[transition-state theory with Eckart tunneling on ωB97M-V//ωB97X-D3(BJ)] gas-phase ligand exchange Si(CH3)3(N(CH3)2) + SiH2Cl2 → SiCl(CH3)3 + SiH2ClN(CH3)2 (remark: not checked against measurements): common logarithm of the high-pressure limiting rate coefficient in cm³ molecule⁻¹ s⁻¹ at 100 °C = -28.2, common logarithm of the high-pressure limiting rate coefficient in cm³ molecule⁻¹ s⁻¹ at 200 °C = -25.8, common logarithm of the high-pressure limiting rate coefficient in cm³ molecule⁻¹ s⁻¹ at 300 °C = -24.2, common logarithm of the high-pressure limiting rate coefficient in cm³ molecule⁻¹ s⁻¹ at 400 °C = -23.0
[spin-polarized r2SCAN+rVV10 on geometries relaxed without spin] a shorted capacitor of polar (Pca21) Hf0.5Zr0.5O2 (001) between Ti-ended TiN(111) electrodes, 8 cation planes thick, ordered alloy, rock-salt TiN strained to fit the film, abrupt single-domain model, polarization counted from cubic fluorite, with 1/2 O removed for each outermost cation at its top interface, at the top electrode (remark: the same calculation in r2SCAN+rVV10 missed its lab check; includes any change in the interface's bonding): change in electron Schottky barrier height on polarization reversal (P away from minus toward the electrode) = 0.39 eV
[transition-state theory on r2SCAN+rVV10] Nb/Nb(2 ML)/Mo(110) (single adatom, pseudomorphic film) (remark: not checked against measurements; functionals disagree on its spin; the added element's arrangement is assumed; only a scale, as the barrier is under 3 kT): jump rate per path along the easiest diffusion direction at 400 °C = 9.4e+10 s⁻¹
[r2SCAN+rVV10] bare C54-TiSi2(001), trichloro(cyclopentadienyl)hafnium adsorbed, 1.57 nm² cell (remark: includes a rearrangement of the surface; the slab has a lower form): dipole moment change per cell upon adsorption (positive end outward = positive) = -0.02 e Å, work function change upon adsorption = -0.01 eV, zero-point energy (ZPE) contribution to the adsorption energy = 0.05 eV, ΔS_ads^harm at 250 °C, 1 bar = -220 J/(mol K)